Computed values

Compound  Symmetry  Case  Theory  Result
VMoN2  P-6m2  +1% biaxial strain in the (0001) plane  PBEsol  softest optical mode frequency at q = 0 (negative if unstable) 148.8 cm⁻¹
ordered Ge0.75Si0.25  P-3m1  -0.8% uniaxial strain along [0001]  PET-OMAD-S (machine-learned potential)  softest optical mode frequency at q = 0 (negative if unstable) 51.89 cm⁻¹
B3Sb2As  Imm2  -0.75% biaxial strain in the (001) plane  PBEsol  softest optical mode frequency at q = 0 (negative if unstable) 121.0 cm⁻¹
MgCdNF  P3m1  at 6 GPa  PBEsol  softest optical mode frequency at q = 0 (negative if unstable) 61.94 cm⁻¹
4H hexagonal Ag  -  -  PBE  softest optical mode frequency at q = 0 (negative if unstable) 46.64 cm⁻¹
Nb2CIn MAX phase  P63/mmc  -  PBEsol  softest optical mode frequency at q = 0 (negative if unstable) 68.22 cm⁻¹
ErRePt4  F-43m  -  PET-OMat-S (machine-learned potential)  softest optical mode frequency at q = 0 (negative if unstable) -57.21 cm⁻¹
TlBiS2  R-3m  -  SevenNet-l3i5 (machine-learned potential)  softest optical mode frequency at q = 0 (negative if unstable) 37.93 cm⁻¹
SnGeO4  Cmmm  -0.5% biaxial strain in the (001) plane  PET-MAD-S 1.6 (machine-learned potential)  softest optical mode frequency at q = 0 (negative if unstable) 134.2 cm⁻¹
ordered AlP0.25As0.75  Pmm2  +3% biaxial strain in the (001) plane  PBEsol  softest optical mode frequency at q = 0 (negative if unstable) 89.45 cm⁻¹
MgZnAl4Te8  F-43m  -  MACE-MPA-0 (machine-learned potential)  softest optical mode frequency at q = 0 (negative if unstable) 46.77 cm⁻¹
ordered Hg0.5Zn0.5Se  P3m1  -  PBEsol  softest optical mode frequency at q = 0 (negative if unstable) 28.41 cm⁻¹
PbZnSe2  P3m1  -  optB88-vdW  softest optical mode frequency at q = 0 (negative if unstable) 46.30 cm⁻¹
SnSeTe  -  atomically thin sheet, on the lattice of MoSeTe  PBEsol  softest optical mode frequency at q = 0 (negative if unstable) 32.04 cm⁻¹
ThRu2  Fd-3m  -1% biaxial strain in the (001) plane  r2SCAN  softest optical mode frequency at q = 0 (negative if unstable) 19.94 cm⁻¹
ScAl3N4  Pm-3m  -  PW91  softest optical mode frequency at q = 0 (negative if unstable) 248.9 cm⁻¹; average ε∞ 6.579; mean long-wavelength refractive index 2.565; Δn (ne − no) 0.000
Pd3Al  Pm-3m  -  PBEsol  softest optical mode frequency at q = 0 (negative if unstable) 128.8 cm⁻¹
NbNiSi  F-43m  at 4.5 GPa  LDA  softest optical mode frequency at q = 0 (negative if unstable) 277.1 cm⁻¹
GaB4P5  Cm  -  PET-OMat-S (machine-learned potential)  softest optical mode frequency at q = 0 (negative if unstable) 119.3 cm⁻¹
Ta4Mo2RuCo  R-3m  -  MACE-MPA-0 (machine-learned potential)  softest optical mode frequency at q = 0 (negative if unstable) 111.0 cm⁻¹
α-GeTe  R3m  -1.6% biaxial strain in the (0001) plane  PET-MAD-S 1.6 (machine-learned potential)  softest optical mode frequency at q = 0 (negative if unstable) 123.3 cm⁻¹
MoP  P-6m2  at 10 GPa  PBE  softest optical mode frequency at q = 0 (negative if unstable) 421.4 cm⁻¹
TiAlO3  R3c  -  SevenNet-l3i5 (machine-learned potential)  softest optical mode frequency at q = 0 (negative if unstable) 204.3 cm⁻¹
beta-NiGa  -  -3% biaxial strain in the (110) plane  PBEsol  softest optical mode frequency at q = 0 (negative if unstable) 193.1 cm⁻¹
Ba2AlNbO6  P4/mmm  -  PBE  softest optical mode frequency at q = 0 (negative if unstable) -91.79 cm⁻¹
ordered Hf0.75Ti0.25Se2  P-4m2  -  MACE-MPA-0+D3(BJ) (machine-learned potential)  softest optical mode frequency at q = 0 (negative if unstable) -39.44 cm⁻¹
A7 Sb  -  -1% uniaxial strain along [11-20]  PET-OMAD-S (machine-learned potential)  softest optical mode frequency at q = 0 (negative if unstable) 92.42 cm⁻¹
TiSiO4  Cmmm  -  LDA  softest optical mode frequency at q = 0 (negative if unstable) 124.4 cm⁻¹
HfZrGe2O8  Cm  on the lattice of HfZrTi2O8  r2SCAN  softest optical mode frequency at q = 0 (negative if unstable) 107.3 cm⁻¹; average ε∞ 3.874; mean long-wavelength refractive index 1.968
ordered Sn0.25Si0.75  R3m  on the lattice of GeSi3  GFN1-xTB (tight binding)  softest optical mode frequency at q = 0 (negative if unstable) 26.17 cm⁻¹
Li2InAlSe4  I-4  -  PET-MAD-S 1.6 (machine-learned potential)  softest optical mode frequency at q = 0 (negative if unstable) 73.85 cm⁻¹
InGaO3  R3m  -  PBEsol  softest optical mode frequency at q = 0 (negative if unstable) 126.5 cm⁻¹; average ε∞ 4.623; mean long-wavelength refractive index 2.150